| Formula | Symmetry | System | expt. | Functional | Result |
|---|---|---|---|---|---|
| ordered InP0.75As0.25 | - | thin film exposing the (11-20) face, ~10 Å thick ({110} of the parent cubic lattice), outermost As replaced by Sb | - | PBEsol | calculated direct gap Eg,dir 0.972 eV |
| (100)-oriented CdZn2S3 surface | Imm2, No. 44 | thickness t = 3.9 Å | - | HSE06 | calculated direct gap Eg,dir 3.581 eV |
| Fr2NaInF6 | Fm-3m, No. 225 | - | - | HSE06 | calculated direct gap Eg,dir 7.266 eV |
| (010)-oriented lithium metaplumbate surface | C2/c, No. 15 | thickness t = 13.9 Å | - | r2SCAN | calculated direct gap Eg,dir 1.652 eV |
| GeSc2Te4 | I-4m2 | (100) surface, 11.6 Å film | - | HSEsol | calculated direct gap Eg,dir 1.347 eV |
| InAl3P3As | Cm | (010) surface, 7.9 Å film | - | N12-SX | calculated direct gap Eg,dir 2.286 eV |
| (11-20)-oriented CdHg2Zn2S5 surface | R3m, No. 160 | thickness t = 8.0 Å | - | HSE06 | calculated direct gap Eg,dir 2.302 eV |
| (100)-oriented CsKS surface | P4/nmm, No. 129 | thickness t = 15.1 Å | - | HSEsol | calculated direct gap Eg,dir 2.587 eV |
| (010)-oriented Sn5S6 surface | C2/m, No. 12 | thickness t = 11.2 Å | - | HSE06 | calculated direct gap Eg,dir 1.159 eV |
| AgZn2AlSe4 | I-42m, No. 121 | - | - | vdW-DF-cx | calculated direct gap Eg,dir 1.202 eV |
| (110)-oriented AgBi3O4Br2 surface | Amm2, No. 38 | thickness t = 5.9 Å | - | HSE06 | calculated direct gap Eg,dir 3.142 eV |
| (010)-oriented ordered Hg0.5Zn0.5Se surface | Cm, No. 8 | thickness t = 6.2 Å | - | HSE06 | calculated direct gap Eg,dir 2.003 eV |
| Mo3S5Te | Cm, No. 8 | free-standing 2D crystal, 2 ML | - | HSE06+D3 | calculated direct gap Eg,dir 1.385 eV |
| MgV2O2F8 | C2/m, No. 12 | - | - | HSE06+D3(BJ) | calculated direct gap Eg,dir 5.441 eV |
| AuGaS2 | Cc, No. 9 | - | - | PBEsol | calculated direct gap Eg,dir 1.529 eV |
| Mg2Cd3S4Te | R3m, No. 160 | - | - | HISS | calculated direct gap Eg,dir 1.581 eV; hole conductivity effective mass (directional harmonic mean) 0.469 m_0 |
| SrZnAsF | P4/nmm, No. 129 | - | - | PBEsol | calculated direct gap Eg,dir 0.670 eV |
| Ge2AlTaO6 | R3 | sheet, 1 layer | - | rev-vdW-DF2 | calculated direct gap Eg,dir 3.279 eV |
| FrHPo | Amm2 | (010) surface, 6.2 Å film | - | HISS | calculated direct gap Eg,dir 1.191 eV |
| RaCoN3 | C2/m | - | - | HSE06 | calculated direct gap Eg,dir 0.752 eV |
| BiIn2Sb3Te9 | Cm | - | - | HSE06+D3 | calculated direct gap Eg,dir 0.454 eV |
| InAl4P3Sb2 | R3m | - | - | SOGGA | calculated direct gap Eg,dir 0.465 eV |
| (010)-oriented bismuth trioxide surface | Pbcn, No. 60 | thickness t = 7.8 Å | bulk Bi2O3 (β, tetragonal, P-421c): band gap 2.58 eV | HISS | calculated direct gap Eg,dir 4.223 eV |
| Sb4S2SeTe3 | Cm, No. 8 | free-standing 2D crystal, layer number N = 1 | - | HSE06+D3(BJ) | calculated direct gap Eg,dir 1.439 eV |